First-principles data

crystal	system	functional	remark	common logarithm of the reaction probability per surface collision from the gas phase at 300 °C, layer blocking not included
CH₃OH(a) → CH₃(a) + OH(a) on Mo(110) precovered with 1.7 × 10¹⁴ C₆H₆/cm²	simulation cell of 1.75 nm² in the surface plane	harmonic transition-state theory on RPBE//rev-vdW-DF2	the program warned about an electronic state; any barrier to entering the layer is left out	-10.6
the reaction N2H4* → 2 NH2* on Ru(0001) precovered with 5.9 Cl per nm²	1.02 nm² cell	harmonic transition-state theory on RPBE//rev-vdW-DF2	any barrier to entering the layer is left out	-1.3
elementary step HCOOH* → HCOO* + H* on EtCp-covered Rh(211) (1.7 EtCp nm⁻²)	simulation cell of 1.78 nm² in the surface plane	harmonic transition-state theory on optB88-vdW//rev-vdW-DF2	the same calculation in rev-vdW-DF2 missed its lab check on clean surfaces' barriers; any barrier to entering the layer is left out	0.0
surface reaction Ir(CH₂CHCH₂)₃_ads → Ir(CH₂CHCH₂)₂(CH₂CHCH)_ads + H_ads on Ir(211) with 2.2 × 10¹⁴ cm⁻² of preadsorbed CH₂CHCH₂	simulation cell of 1.82 nm² in the surface plane	harmonic transition-state theory on RPBE//rev-vdW-DF2	may be too fast, as any rise to the separated fragments isn't counted	-17.7